| Compound | Theory | Ideal work of separation (W_sep) [J/m²] | Minimum interfacial distance [Å] | Dipole-induced potential shift at the interface [eV] |
|---|---|---|---|---|
| trigonal BaMg2P2(10-11)/cubic GeTe(100) interface | r2SCAN+rVV10 | 0.738 | 2.55 | -1.51 |